First-principles data

At the r²SCAN with spin–orbit coupling + Boltzmann transport with a constant relaxation time level, BaAu2Sn2 (No. 129) (relaxed using the r2SCAN functional) (remark: the same calculation in r2SCAN missed its lab check on Hall coefficients for a constant mean free path; so anisotropic that a polycrystal's value can lie far from the mean) shows a low-field ordinary Hall constant at 295 K for a field applied along the a direction (positive if hole-like) of 5.10 ×10⁻¹⁰ m³/C, an ordinary part of the weak-field Hall coefficient at 295 K for H//c (RH < 0 if electron-like) of -2.54 ×10⁻¹⁰ m³/C and a low-field ordinary Hall constant at 295 K, averaged over field directions (positive if hole-like) of 2.55 ×10⁻¹⁰ m³/C. At the r²SCAN level, O vacancy decorated with 2 F atoms near the amorphous HfO2/amorphous In2O3 interface (6.5 angstroms inside the In2O3 (amorphous) from interface 1) (remark: one site in one model; not checked against measurements) shows a passivation energy gain relative to 2 free F atoms (positive = bound), for charge +1 both with and without the added atoms of 8.79 eV and a passivation energy gain relative to 2 free F atoms (positive = bound), for charge 0 both with and without the added atoms of 10.09 eV. At the optB88-vdW//r²SCAN+rVV10 level, the reaction Hf(NMe2)4 → C8H23HfN4* + H* (by C-H scission; Hf(NMe2)4 = tetrakis(dimethylamido)hafnium) at a full inhibitor layer of pyridine (bound by pyridine → C5H4N* + ½ H2; 4.7 per nm²) on clean copper (111) surface (surface cell area 1.48 nm²) (remark: not checked against measurements; a product has no bond to the surface, and might desorb; the inhibitors move aside, over an unknown barrier) shows an adsorbed-product state energy with respect to the isolated reactants of 1.31 eV. At the r²SCAN level, the complex formed by the vacancy and substitutional Sn (VRu–SnRu) in hcp ruthenium (No. 194) (lowest-energy structure on the migration pathway) (remark: a rival form or path lies close; the same calculation in PBEsol missed its lab check) shows a defect relaxation volume of 1.8 Å3.